DFT results

Q: What does HSE06 give for Ge2PdRuSr [#119] (remark: without LO-TO splitting)?
A: The highest Γ-point phonon frequency is 251 1/cm.

Q: What does r2SCAN give for GaLa3 [#139]?
A: The density of states N(E) averaged over approximately E_F ± 0.2 eV is 1.243 states/eV per atom, the average Fermi velocity is 3.805 10⁵ m/s, the polarization-averaged intraband plasma energy is 4.538 eV, the bare in-plane plasma frequency ω_p,ab is 4.610 eV, the ⟨ρλ⟩ (orientational average) is 10.58 10⁻¹⁶ Ω m² and the ρ_0λ within the basal plane is 10.36 10⁻¹⁶ Ω m².

Q: What does HSE06 give for wolframite-type gallium tantalate (uniaxial strain ε = -0.5% along [100])?
A: The calculated smallest direct gap is 5.389 eV.

Q: What does PBEsol give for HgSe2Zn [#122]?
A: The c44 is 28.89 GPa, the VRH Poisson's ratio is 0.341, the longitudinal sound velocity v_l (polycrystalline) is 3.499 km s⁻¹, the aggregate shear-wave velocity V_S is 1.718 km s⁻¹ and the θ_D from elastic constants is 195.6 K.